Task: estimate the PBEsol result for C$_{Zn}$ in zinc telluride (charge state q = 0) (remark: from a small supercell, whose images affect the defect strongly).
Answer: C–Te interatomic distance (4 closest Te neighbours) 2.43 Å and harmonic carbon–tellurium stretch constant for the 4 closest tellurium atoms 2.4 eV/Å²